We ran r²SCAN on TiW in Imma and found that its dimensionless electron–phonon coupling λ_el-ph is 0.574 and its electron mean free path λ (300 K) is 3.715 nm.
We ran r²SCAN on Ti2CuAl5 in Cmmm and found that its dimensionless electron–phonon coupling λ_el-ph is 0.167 and its electron mean free path λ (300 K) is 17.55 nm.
When TiIr in Cmcm (on the lattice of VIr) is calculated with GGA-PBEsol, the dimensionless electron–phonon coupling λ_el-ph is 0.483 and the electron mean free path λ (300 K) is 5.509 nm.
When VMoP2 in Pmm2 ((1,1) superlattice) is calculated with GGA-PBEsol, the dimensionless electron–phonon coupling λ_el-ph is 0.250 and the electron mean free path λ (300 K) is 7.896 nm.
We ran GGA-PBEsol on WPt in Pmma (keeping the TaPt lattice) and found that its dimensionless electron–phonon coupling λ_el-ph is 0.453 and its electron mean free path λ (300 K) is 4.811 nm.
We ran r²SCAN on Ag2Cu3 in C2/m and found that its dimensionless electron–phonon coupling λ_el-ph is 0.163 and its electron mean free path λ (300 K) is 34.84 nm.
When HfGaZn in Imma is calculated with r²SCAN, the dimensionless electron–phonon coupling λ_el-ph is 0.285 and the electron mean free path λ (300 K) is 6.723 nm.
When YCoAl2 in Cmcm (on the lattice of YPdAl2) is calculated with GGA-PBEsol, the dimensionless electron–phonon coupling λ_el-ph is 0.444 and the electron mean free path λ (300 K) is 3.537 nm.
We ran r²SCAN on HfTi3C2 in Pm and found that its dimensionless electron–phonon coupling λ_el-ph is 0.413 and its electron mean free path λ (300 K) is 4.289 nm.
We ran r²SCAN on HfVB2 in Amm2 and found that its dimensionless electron–phonon coupling λ_el-ph is 0.306 and its electron mean free path λ (300 K) is 7.444 nm.
When V3Re in Fm-3m is calculated with r²SCAN, the dimensionless electron–phonon coupling λ_el-ph is 0.494 and the electron mean free path λ (300 K) is 6.744 nm.
When Mg6ZnAl in Amm2 is calculated with r²SCAN, the dimensionless electron–phonon coupling λ_el-ph is 0.461 and the electron mean free path λ (300 K) is 10.88 nm.